Computed values

compound & space group & system & method & remark & frequency up to which the spectral thermal conductivity integrates to 50% of κ$_{lat}$ [THz] & MFP below which phonons contribute 50% of the lattice thermal conductivity [nm] \\
\hline
β-SiC & - & platinum dopant on a silicon site (Pt$_\text{Si}$), q = +2, defect density 1×10²⁰ cm⁻³, RTA at 300 K, without phonon-carrier scattering & PBEsol (partly with r2SCAN force constants) + T-matrix and Boltzmann transport & the same calculation in r2SCAN missed its lab check on dopants that give free carriers; the defect's scattering is probably a little low; from a small supercell, whose images affect the defect strongly & 6.1 & 96 \\
wurtzite AlN & P6$_3$mc, No. 186 & tungsten dopant on an aluminum site (W$_\text{Al}$), charge state +1, 2 unpaired electrons, free-carrier scattering neglected, defect concentration 1 × 10²⁰ cm⁻³, T = 300 K, RTA & HSE06 (partly with r2SCAN force constants) + T-matrix and Boltzmann transport & the same calculation in r2SCAN missed its lab check on dopants that give free carriers; the defect's scattering is probably a little low; leaves out scattering by the defect's spin or reorientation & 7.1 & 45 \\
zinc-blende Ge$_{0.5}$Si$_{0.5}$ & - & interstitial phosphorus atom (P$_\text{i}$), modeled as ordered, q = +1 defects at 1E20/cm³, 300 K, single-mode relaxation-time approximation, no phonon scattering by electrons or holes & PBEsol (partly with r2SCAN force constants) + T-matrix and Boltzmann transport & the same calculation in r2SCAN missed its lab check on dopants that give free carriers; from a small supercell, whose images affect the defect strongly; the real, disordered material conducts heat much less well; the force constants are rough & 1.2 & 1600 \\
monoclinic Ga$_2$O$_3$ & - & erbium dopant on a gallium site (Er$_\text{Ga}$), Ga(oct) site, charge state 0, [defect] = 1 × 10²⁰ cm⁻³, 300 K, Boltzmann transport in the RTA & r2SCAN + T-matrix and Boltzmann transport & this method missed its lab check & 2.1 & 48 \\
zinc-blende BP & F-43m, No. 216 & ruthenium dopant on a boron site (Ru$_\text{B}$), q = +1, defect density 1×10²⁰ cm⁻³, RTA at 300 K, without phonon-carrier scattering & r2SCAN + T-matrix and Boltzmann transport & this method missed its lab check on dopants that give free carriers & 6.0 & 100 \\
zinc-blende InP & F-43m, No. 216 & niobium dopant on an indium site (Nb$_\text{In}$), q = +2, defect density 1×10²⁰ cm⁻³, RTA at 300 K, without phonon-carrier scattering & r2SCAN + T-matrix and Boltzmann transport & this method missed its lab check on dopants that give free carriers; the defect's scattering is probably a little low & 1.1 & 410 \\
cubic GaAs & - & antimony dopant on a gallium site (Sb$_\text{Ga}$), q = +1, S = 1/2, n$_{def}$ = 1 × 10²⁰ cm⁻³, T = 300 K, RTA solution, no scattering by free electrons or holes & HSE06 (partly with r2SCAN force constants) + T-matrix and Boltzmann transport & the same calculation in r2SCAN missed its lab check on dopants that give free carriers; the defect's scattering is probably a little low; leaves out scattering by the defect's spin or reorientation; from a small supercell, whose images affect the defect strongly & 2.4 & 82 \\
wurtzite GaN & P63mc & As on N's site, neutral, 1e20 defects/cm³, 300 K, relaxation-time approximation & HSE06 (partly with r2SCAN force constants) + T-matrix and Boltzmann transport & the same calculation in r2SCAN missed its lab check & 2.1 & 840 \\